{"formula": "wurtzite GaN", "sg": "P63mc", "case": "Be on Ga's site next to Be on Ga's site, charge -1, spin 1/2, about Cs symmetry, nucleus: Ga with 4 N at 1.93 to 1.96 Å, 1.94 Å from the atom with the most spin, mean of 2 alike", "xc": "DD-PBE0 on HSE06 geometries", "nuclear quadrupole coupling constant (NQCC) of gallium-69 [MHz]": 11.0, "integrated spin magnetization in the atom's Voronoi volume [electrons]": -0.004}
{"formula": "beta-gallium oxide", "sg": "C2/m", "case": "Mg incorporated on the Ga sublattice next to C incorporated on the O sublattice (Mg_{Ga}–C_{O}), charge 0, spin 1/2, on the O site with 3 Ga at a mean 1.91 Å and the Ga site with 6 O at a mean 2.00 Å, about C1 symmetry, nucleus: Ga with 3 O at 1.83 to 1.89 Å and 1 C at 1.93 Å, 1.93 Å from the atom with the most spin", "xc": "r2SCAN on HSE06 geometries", "nuclear quadrupole coupling constant (NQCC) of gallium-69 [MHz]": -42.4, "integrated spin magnetization in the atom's Voronoi volume [electrons]": 0.012}